1. clean Mo(110) surface, reaction MoO2Cl2 → MoO2Cl* + Cl* at a full inhibitor layer of aniline (bound by aniline → C6H6N* + ½ H2; 2.6 per nm²), in-plane cell area 1.54 nm²: rev-vdW-DF2//r2SCAN+rVV10 (remark: not checked against measurements; the top may be a constrained point on the way into the layer) ETS relative to the separated reactants -0.05 eV